Calculated properties

When one yttrium atom on free-standing monolayer 1H-MoSe₂ with a vacancy of one molybdenum and three of its selenium neighbours (cut from the upper face) (where it lands from above) is calculated with r²SCAN+rVV10 (remark: this method missed its lab check), the height above the sheet's mid-plane is 0.70 Å. When h-BN monolayer, free-standing, with a 21.8° tilt grain boundary of 5- and 7-membered rings with like-atom N-N bonds, and one Hf atom (at the transition state for passing through) is calculated with r²SCAN+rVV10 (remark: the highest hop lies on one face, not in the crossing), the height above the sheet's mid-plane is 1.86 Å, the Bader charge of Hf is 0.68 e, the Hirshfeld moment of Hf is 0.09 μB, the net spin moment is 0.0 μB, the shortest Hf-N distance is 2.11 Å and the shortest Hf-B distance is 2.39 Å. We ran r²SCAN+rVV10 on 1T-SnS₂ monolayer, free-standing, with one top-side S point vacancy and one Mo atom (at the transition state for passing through) and found that its height above the sheet's mid-plane is 1.06 Å and its Hirshfeld moment of Mo is 1.89 μB. We ran r²SCAN+rVV10 on one Nb atom on free-standing monolayer 1H-MoTe2 with one Te vacancy in the upper face (where it lands from below) (remark: this method missed its lab check) and found that its height above the sheet's mid-plane is -3.31 Å. When single Ga atom on unsupported 1H-phase MoSe₂ monolayer with one substitutional O at an upper-face Se site (at the transition state for passing through) is calculated with r²SCAN+rVV10, the height above the sheet's mid-plane is -0.80 Å, the Bader charge of Ga is 0.61 e, the Hirshfeld moment of Ga is 0.06 μB, the net spin moment is 1 μB, the shortest Ga-Se distance is 2.26 Å and the shortest Ga-Mo distance is 2.45 Å. When one Br atom on free-standing monolayer h-BN, Stone–Wales defected (the relaxed defect's two sides differ, and one is called the upper, at the transition state for passing through) is calculated with r²SCAN+rVV10 (remark: bonds of the sheet break open; new bonds form within the sheet; the guest pulls one of the sheet's atoms from its place; the atom heals the defect), the height above the sheet's mid-plane is -0.07 Å, the Bader charge of Br is -0.66 e, the magnetic moment in the PAW sphere of Br is 0.00 μB, the shortest distance from the guest Br to the sheet's B is 1.85 Å, the largest displacement of an atom of the sheet is 3.27 Å and the deformation energy of the sheet is 5.55 eV. When single Mg atom on unsupported 1H-phase MoTe₂ monolayer with one substitutional O at an upper-face Te site (where it lands from below) is calculated with r²SCAN+rVV10 (remark: this method missed its lab check), the height above the sheet's mid-plane is -4.30 Å. We ran r²SCAN+rVV10 on one H atom on free-standing monolayer h-BN, Stone–Wales defected (the relaxed defect's two sides differ, and one is called the upper, where it lands from above) (remark: the atom heals the defect) and found that its height above the sheet's mid-plane is 1.19 Å, its Bader charge of H is -0.47 e, its magnetic moment in the PAW sphere of H is 0.07 μB, its shortest distance from the guest H to the sheet's B is 1.35 Å, its largest displacement of an atom of the sheet is 0.55 Å and its net spin moment is 1 μB. We ran r²SCAN+rVV10 on 1T-PtS₂ monolayer, free-standing, with one top-side S point vacancy and one Re atom (at the transition state for passing through) (remark: the saddle is unconfirmed) and found that its height above the sheet's mid-plane is -3.31 Å, its Bader charge of Re is 0.52 e, its Hirshfeld moment of Re is 3.50 μB, its net spin moment is 3 μB, its shortest Re-S distance is 2.12 Å and its deformation energy of the sheet is 0.06 eV. We ran r²SCAN+rVV10 on 1T-PtS₂ monolayer, free-standing, with one top-side S point vacancy and one V atom (at the transition state for passing through) and found that its height above the sheet's mid-plane is 0.34 Å, its Bader charge of V is 1.39 e, its Hirshfeld moment of V is 1.24 μB, its net spin moment is 1 μB, its shortest V-Pt distance is 2.27 Å and its shortest V-S distance is 2.40 Å. We ran r²SCAN+rVV10 on single Cd atom on unsupported 1H-phase MoTe₂ monolayer with one substitutional O at an upper-face Te site (where it lands from above) (remark: this method missed its lab check) and found that its height above the sheet's mid-plane is 3.65 Å.